Simulation summary

isolated Ar⁰–W⁰ atom pair, lowest state identified, atoms colliding head-on, vs. initial relative kinetic energy / scalar-relativistic r²SCAN (remark: not checked against measurements; lacks spin-orbit coupling, which matters here) / distance of closest approach (at 1 eV) 2.321 Å / distance of closest approach (at 3 eV) 1.996 Å / distance of closest approach (at 10 eV) 1.660 Å / distance of closest approach (at 30 eV) 1.383 Å / distance of closest approach (at 100 eV) 1.083 Å
isolated Sn⁰–Sb⁰ atom pair, lowest state identified, atoms colliding head-on, vs. initial relative kinetic energy / scalar-relativistic r²SCAN (remark: not checked against measurements) / distance of closest approach (at 1000 eV) 0.732 Å / distance of closest approach (at 3000 eV) 0.529 Å
isolated C⁰–W⁰ atom pair, lowest state identified, atoms colliding head-on, vs. initial relative kinetic energy / scalar-relativistic Hartree-Fock (remark: not checked against measurements; lacks spin-orbit coupling, which matters here) / distance of closest approach (at 1 eV) 1.483 Å / distance of closest approach (at 3 eV) 1.392 Å / distance of closest approach (at 10 eV) 1.242 Å / distance of closest approach (at 30 eV) 1.064 Å / distance of closest approach (at 100 eV) 0.843 Å
isolated F⁰–Kr⁰ atom pair, lowest state identified, atoms colliding head-on, vs. initial relative kinetic energy / scalar-relativistic CCSD(T) (remark: not checked against measurements) / distance of closest approach (at 1000 eV) 0.4354 Å / distance of closest approach (at 3000 eV) 0.2841 Å
isolated Be⁰–Rb⁰ atom pair, lowest state identified, atoms colliding head-on, vs. initial relative kinetic energy / scalar-relativistic ωB97M-V (remark: not checked against measurements) / distance of closest approach (at 1000 eV) 0.3396 Å / distance of closest approach (at 3000 eV) 0.1984 Å
an isolated pair of neutral Li and Br atoms, lowest electronic state found, head-on collision, by centre-of-mass energy / scalar-relativistic CCSD(T) (remark: not checked against measurements; less sure, as one determinant describes the pair poorly) / distance of closest approach (at 3000 eV) 0.1678 Å
an isolated pair of neutral Kr and Tl atoms, lowest electronic state found, head-on collision, by centre-of-mass energy / scalar-relativistic Hartree-Fock (remark: not checked against measurements; lacks spin-orbit coupling, which matters here) / distance of closest approach (at 1 eV) 2.685 Å / distance of closest approach (at 3 eV) 2.307 Å / distance of closest approach (at 10 eV) 1.909 Å / distance of closest approach (at 30 eV) 1.572 Å / distance of closest approach (at 100 eV) 1.237 Å
isolated Rb⁰–Au⁰ atom pair, lowest state identified, atoms colliding head-on, vs. initial relative kinetic energy / scalar-relativistic ωB97M-V (remark: not checked against measurements) / distance of closest approach (at 1 eV) 2.089 Å / distance of closest approach (at 3 eV) 1.961 Å / distance of closest approach (at 10 eV) 1.732 Å / distance of closest approach (at 30 eV) 1.481 Å / distance of closest approach (at 100 eV) 1.200 Å / distance of closest approach (at 300 eV) 0.958 Å
isolated Nb⁰–Pt⁰ atom pair, lowest state identified, atoms colliding head-on, vs. initial relative kinetic energy / scalar-relativistic MP2 (remark: not checked against measurements; lacks spin-orbit coupling, which matters here) / distance of closest approach (at 30 eV) 1.400 Å / distance of closest approach (at 100 eV) 1.176 Å
isolated Se⁰–Tl⁰ atom pair, lowest state identified, atoms colliding head-on, vs. initial relative kinetic energy / scalar-relativistic MP2 (remark: not checked against measurements; lacks spin-orbit coupling, which matters here) / distance of closest approach (at 1 eV) 1.922 Å / distance of closest approach (at 3 eV) 1.839 Å / distance of closest approach (at 10 eV) 1.669 Å / distance of closest approach (at 30 eV) 1.453 Å / distance of closest approach (at 100 eV) 1.185 Å
an isolated pair of neutral Ru and Pd atoms, lowest electronic state found, head-on collision, by centre-of-mass energy / scalar-relativistic MP2 (remark: not checked against measurements; less sure, as one determinant describes the pair poorly) / distance of closest approach (at 1 eV) 1.841 Å / distance of closest approach (at 3 eV) 1.743 Å / distance of closest approach (at 10 eV) 1.570 Å
an isolated pair of neutral Cl atoms, lowest electronic state found, head-on collision, by centre-of-mass energy / scalar-relativistic r²SCAN (remark: not checked against measurements) / distance of closest approach (at 1 eV) 1.576 Å / distance of closest approach (at 3 eV) 1.509 Å / distance of closest approach (at 10 eV) 1.368 Å / distance of closest approach (at 30 eV) 1.185 Å / distance of closest approach (at 100 eV) 0.946 Å / distance of closest approach (at 300 eV) 0.682 Å
isolated Na⁰–Bi⁰ atom pair, lowest state identified, atoms colliding head-on, vs. initial relative kinetic energy / scalar-relativistic MP2 (remark: not checked against measurements) / distance of closest approach (at 1000 eV) 0.557 Å / distance of closest approach (at 3000 eV) 0.383 Å
isolated Li⁰–Mn⁰ atom pair, lowest state identified, atoms colliding head-on, vs. initial relative kinetic energy / scalar-relativistic MP2 (remark: not checked against measurements) / distance of closest approach (at 1 eV) 2.089 Å / distance of closest approach (at 10 eV) 1.129 Å / distance of closest approach (at 30 eV) 0.860 Å / distance of closest approach (at 100 eV) 0.616 Å / distance of closest approach (at 300 eV) 0.4172 Å / distance of closest approach (at 1000 eV) 0.2584 Å
isolated Hg⁰–Tl⁰ atom pair, lowest state identified, atoms colliding head-on, vs. initial relative kinetic energy / scalar-relativistic PBE0 (remark: not checked against measurements; lacks spin-orbit coupling, which matters here) / distance of closest approach (at 1 eV) 2.358 Å / distance of closest approach (at 3 eV) 2.148 Å / distance of closest approach (at 10 eV) 1.881 Å / distance of closest approach (at 30 eV) 1.623 Å / distance of closest approach (at 100 eV) 1.333 Å
an isolated pair of neutral Al and Ti atoms, lowest electronic state found, head-on collision, by centre-of-mass energy / scalar-relativistic ωB97M-V (remark: not checked against measurements) / distance of closest approach (at 1 eV) 1.952 Å / distance of closest approach (at 3 eV) 1.765 Å / distance of closest approach (at 10 eV) 1.461 Å / distance of closest approach (at 30 eV) 1.196 Å / distance of closest approach (at 100 eV) 0.921 Å / distance of closest approach (at 300 eV) 0.650 Å
an isolated pair of neutral Si and K atoms, lowest electronic state found, head-on collision, by centre-of-mass energy / scalar-relativistic MP2 (remark: not checked against measurements) / distance of closest approach (at 1000 eV) 0.4306 Å / distance of closest approach (at 3000 eV) 0.2675 Å
isolated Mn⁰–Bi⁰ atom pair, lowest state identified, atoms colliding head-on, vs. initial relative kinetic energy / scalar-relativistic r²SCAN (remark: not checked against measurements; lacks spin-orbit coupling, which matters here) / distance of closest approach (at 1 eV) 2.042 Å / distance of closest approach (at 3 eV) 1.919 Å / distance of closest approach (at 10 eV) 1.705 Å / distance of closest approach (at 30 eV) 1.456 Å / distance of closest approach (at 100 eV) 1.166 Å / distance of closest approach (at 300 eV) 0.904 Å
isolated I⁰–Bi⁰ atom pair, lowest state identified, atoms colliding head-on, vs. initial relative kinetic energy / scalar-relativistic PBE0 (remark: not checked against measurements) / distance of closest approach (at 300 eV) 1.062 Å / distance of closest approach (at 1000 eV) 0.794 Å / distance of closest approach (at 3000 eV) 0.581 Å
isolated W⁰–Tl⁰ atom pair, lowest state identified, atoms colliding head-on, vs. initial relative kinetic energy / scalar-relativistic r²SCAN (remark: not checked against measurements) / distance of closest approach (at 300 eV) 1.027 Å / distance of closest approach (at 1000 eV) 0.782 Å / distance of closest approach (at 3000 eV) 0.590 Å
isolated Ti⁰–Y⁰ atom pair, lowest state identified, atoms colliding head-on, vs. initial relative kinetic energy / scalar-relativistic CCSD(T) (remark: not checked against measurements) / distance of closest approach (at 10 eV) 1.553 Å / distance of closest approach (at 30 eV) 1.324 Å / distance of closest approach (at 100 eV) 1.050 Å / distance of closest approach (at 300 eV) 0.811 Å / distance of closest approach (at 1000 eV) 0.570 Å / distance of closest approach (at 3000 eV) 0.3915 Å
an isolated pair of neutral Sr and Ir atoms, lowest electronic state found, head-on collision, by centre-of-mass energy / scalar-relativistic PBE0 (remark: not checked against measurements; lacks spin-orbit coupling, which matters here) / distance of closest approach (at 1 eV) 1.829 Å / distance of closest approach (at 3 eV) 1.744 Å / distance of closest approach (at 10 eV) 1.598 Å / distance of closest approach (at 30 eV) 1.412 Å / distance of closest approach (at 100 eV) 1.172 Å
isolated Ca⁰–Sc⁰ atom pair, lowest state identified, atoms colliding head-on, vs. initial relative kinetic energy / scalar-relativistic Hartree-Fock (remark: not checked against measurements) / distance of closest approach (at 1 eV) 2.694 Å / distance of closest approach (at 3 eV) 2.195 Å / distance of closest approach (at 10 eV) 1.688 Å / distance of closest approach (at 30 eV) 1.333 Å / distance of closest approach (at 100 eV) 0.979 Å / distance of closest approach (at 300 eV) 0.723 Å
isolated Sb⁰–Bi⁰ atom pair, lowest state identified, atoms colliding head-on, vs. initial relative kinetic energy / scalar-relativistic PBE0 (remark: not checked against measurements; lacks spin-orbit coupling, which matters here) / distance of closest approach (at 1 eV) 2.076 Å / distance of closest approach (at 3 eV) 1.994 Å / distance of closest approach (at 10 eV) 1.821 Å / distance of closest approach (at 30 eV) 1.591 Å / distance of closest approach (at 100 eV) 1.304 Å
isolated He⁰–Ca⁰ atom pair, lowest state identified, atoms colliding head-on, vs. initial relative kinetic energy / scalar-relativistic MP2 (remark: not checked against measurements) / distance of closest approach (at 1 eV) 1.915 Å / distance of closest approach (at 3 eV) 1.514 Å / distance of closest approach (at 10 eV) 1.175 Å / distance of closest approach (at 30 eV) 0.862 Å / distance of closest approach (at 100 eV) 0.558 Å / distance of closest approach (at 300 eV) 0.3671 Å
isolated Sc⁰–Ti⁰ atom pair, lowest state identified, atoms colliding head-on, vs. initial relative kinetic energy / scalar-relativistic ωB97M-V (remark: not checked against measurements) / distance of closest approach (at 1000 eV) 0.486 Å / distance of closest approach (at 3000 eV) 0.3247 Å
an isolated pair of neutral N and Cd atoms, lowest electronic state found, head-on collision, by centre-of-mass energy / scalar-relativistic PBE0 (remark: not checked against measurements) / distance of closest approach (at 1000 eV) 0.4403 Å / distance of closest approach (at 3000 eV) 0.2833 Å
isolated Co⁰–Pt⁰ atom pair, lowest state identified, atoms colliding head-on, vs. initial relative kinetic energy / scalar-relativistic r²SCAN (remark: not checked against measurements; r2SCAN's free Co atom has a configuration that isn't the lowest in CCSD(T); lacks spin-orbit coupling, which matters here) / distance of closest approach (at 1 eV) 1.709 Å / distance of closest approach (at 3 eV) 1.644 Å / distance of closest approach (at 10 eV) 1.501 Å / distance of closest approach (at 30 eV) 1.314 Å / distance of closest approach (at 100 eV) 1.077 Å
an isolated pair of neutral Kr and Sn atoms, lowest electronic state found, head-on collision, by centre-of-mass energy / scalar-relativistic ωB97M-V (remark: not checked against measurements) / distance of closest approach (at 1000 eV) 0.681 Å / distance of closest approach (at 3000 eV) 0.4784 Å
an isolated pair of neutral Hf and Ir atoms, lowest electronic state found, head-on collision, by centre-of-mass energy / scalar-relativistic ωB97M-V (remark: not checked against measurements; lacks spin-orbit coupling, which matters here) / distance of closest approach (at 1 eV) 1.712 Å / distance of closest approach (at 3 eV) 1.669 Å / distance of closest approach (at 10 eV) 1.566 Å / distance of closest approach (at 30 eV) 1.411 Å / distance of closest approach (at 100 eV) 1.194 Å
isolated Ti⁰–La⁰ atom pair, lowest state identified, atoms colliding head-on, vs. initial relative kinetic energy / scalar-relativistic LDA (remark: not checked against measurements) / distance of closest approach (at 1 eV) 1.741 Å / distance of closest approach (at 3 eV) 1.683 Å / distance of closest approach (at 10 eV) 1.551 Å / distance of closest approach (at 30 eV) 1.356 Å / distance of closest approach (at 100 eV) 1.094 Å / distance of closest approach (at 300 eV) 0.853 Å
isolated Si⁰–Lu⁰ atom pair, lowest state identified, atoms colliding head-on, vs. initial relative kinetic energy / scalar-relativistic LDA (remark: not checked against measurements) / distance of closest approach (at 1 eV) 1.821 Å / distance of closest approach (at 3 eV) 1.719 Å / distance of closest approach (at 10 eV) 1.523 Å / distance of closest approach (at 30 eV) 1.292 Å / distance of closest approach (at 100 eV) 1.029 Å / distance of closest approach (at 300 eV) 0.784 Å